{"formula": "Sb3AsSe6", "sg": "P2_1/m", "case": "sheet, 1 layer", "xc": "HSE06+D3", "calculated band gap E_g [eV]": 1.22}
{"formula": "Ga2GeO5", "sg": "Cmcm", "case": "(001) surface, 14.4 Å film", "xc": "HSE06", "calculated band gap E_g [eV]": 4.25}
{"formula": "SnY2C", "sg": "P6_3/mmc", "case": "(11-20) surface plane, 9.0 Å film", "xc": "HSE06", "remark": "doubtful: it includes the strain energy of another functional's geometry", "surface energy per unit area [J m⁻²]": 1.26}
{"formula": "Sn3AlIr4La2", "sg": "P-4m2", "xc": "r2SCAN", "density of states within about 0.4 eV of the Fermi energy [states/eV per atom]": 0.581}
{"formula": "SnPd7P2Te2", "sg": "I4/mmm", "xc": "r2SCAN", "unit-cell edge length a [angstrom]": 3.942, "unit-cell edge length c [angstrom]": 28.71}
{"formula": "Rh3Ca2As", "sg": "R-3m", "case": "neutral H at an interstitial site, 24-atom cell, from the pure elements", "xc": "SOGGA", "remark": "doubtful: it includes the strain energy of another functional's geometry", "formation enthalpy [eV]": -0.38}
{"formula": "Ge2SnF8", "case": "neutral missing F atom (site 1 of 3) in a sheet, 33-atom cell", "xc": "HSE06", "remark": "doubtful", "ionization potential (IP) [eV]": 6.45}
{"formula": "TiCr2", "sg": "Fd-3m", "case": "Cd substituting for Ti, 1 in 8", "xc": "OFR2", "substitution energy [eV]": 2.06}
{"formula": "AgScGe", "sg": "P-62m", "xc": "r2SCAN", "formation energy per atom [eV atom⁻¹]": -0.61}
{"formula": "Sn3Pt2S8Se2", "sg": "P3m1", "case": "neutral S vacancy (site 3 of 8), 60-atom cell, from the pure elements", "xc": "r²SCAN+D3(BJ)", "formation enthalpy [eV]": 2.14}
{"formula": "Al2Re3Mn", "sg": "Amm2", "xc": "HSE06", "calculated band gap E_g [eV]": 0.00}
{"formula": "Cd3Zr", "sg": "Pm-3m", "case": "(111) surface plane, 7.5 Å film", "xc": "LDA", "work function Φ [eV]": 4.04}
{"formula": "MgCd3Zn2S6", "sg": "P31m", "case": "(10-10) surface, 12.0 Å film", "xc": "HSE12", "calculated smallest direct gap [eV]": 3.478}
{"formula": "Cd5S4Se", "sg": "I-4", "case": "(100) surface, 9.3 Å film", "xc": "HSE06", "surface energy per unit area [J m⁻²]": 0.75}
{"formula": "LaSb2", "sg": "P21/c", "case": "(010) surface, 3.6 Å film", "xc": "HISS", "calculated band gap E_g [eV]": 0.00, "measured": "bulk LaSb2 (Cmce): band gap 0 eV (a metal, no gap)"}
{"formula": "BiPt2Te3", "sg": "P-3m1", "case": "neutral missing Te atom, 36-atom cell", "xc": "HSE06", "density of states within about 0.4 eV of the Fermi energy [states/eV per atom]": 0.339}